Simulation summary

Sr2GeO4 (I4/mmm) was studied in r²SCAN, where its magnetic moment equals 0.00 μB per atom.

Within r2SCAN+U, βII-Li2ZnSiO4 is found to have a magnetic moment of 0.00 μB per atom.

Tl4SiS4 (Cc) was studied in HSEsol, where its magnetic moment equals 0.00 μB per atom.

Within r2SCAN+rVV10, SrBiSb (P21/m) is found to have a magnetic moment of 0.00 μB per atom.

Within GGA-PBEsol, InGaBi2 (P-4m2) is found to have a magnetic moment of 0.00 μB per atom.

Within r²SCAN, K3NaRu2O8 (C2/c) is found to have a magnetic moment of 0.00 μB per atom.

MgMnCr4O8 (F-43m) was studied in r2SCAN+U, where its magnetic moment equals 0.00 μB per atom.

Within optB86b-vdW, CaAg2(CO3)2 (R-3) is found to have a magnetic moment of 0.00 μB per atom.